Calculated properties

| crystal | space group | system | functional | remark | result |
|---|---|---|---|---|---|
| AuCsSeS | Pmc2₁, No. 26 | 2 + 2 superlattice | r²SCAN | doubtful | hole effective mass mh* harmonically averaged over directions 1.176 m_e |
| CuYMgAsP | P3m1, No. 156 | 1 + 1 superlattice | PBEsol | doubtful: the gap is so narrow that the bands may be inverted | hole effective mass mh* harmonically averaged over directions 0.302 m_e |
| ordered PbSe₀.₅S₀.₅ | P3̄m1, No. 164 | 3 + 3 superlattice | r²SCAN | doubtful | hole effective mass mh* harmonically averaged over directions 0.149 m_e |
| IrRuGaTi | R3̄m, No. 166 | 2 + 2 superlattice | HSE06 | - | hole effective mass mh* harmonically averaged over directions 0.367 m_e |
| ScSeF | P4/nmm, No. 129 | - | TASK | - | hole effective mass mh* harmonically averaged over directions 0.475 m_e |
| Rb2MnBr2Cl2 | I4/mmm | 1 + 1 superlattice | PBEsol | not the ground state | hole effective mass mh* harmonically averaged over directions 0.576 m_e; highest spin moment of any atom 4.420 Bohr magnetons; MAE (positive for easy axis) -0.069 meV atom⁻¹; E_MCA/V (easy axis positive) -0.366 MJ/m³; local orbital moment on the most magnetic species 0.000 Bohr magnetons; GH 9.14 GPa |
| CsKCAs2 | Cm | 1 + 1 superlattice | AM05 | doubtful | hole effective mass mh* harmonically averaged over directions 1.182 m_e |
| ordered Sc₀.₅Al₀.₅N | Pmc2₁, No. 26 | - | TASK | - | hole effective mass mh* harmonically averaged over directions 0.487 m_e |